La4Ni8AgAuSb6 in I-42m by GGA-PBEsol → N(E) within ~0.4 eV of EF 0.574 states/eV per atom, alloy formation enthalpy from the P-4m2 parent compounds La2Ni4AuSb3 and La2Ni4AgSb3 -0.514 meV atom⁻¹
Au2Cu8Si in C2/m, (100)-oriented surface, 12.7 Å thick film by r²SCAN → calculated Eg 0.0 eV
SnSi6C in Cm, (010)-oriented surface, 3.6 Å thick film by HSE → calculated direct gap Eg,dir 1.150 eV
In2GaP2As in I-4m2, (100)-oriented surface, 4.1 Å thick film by HSEsol → calculated direct gap Eg,dir 1.927 eV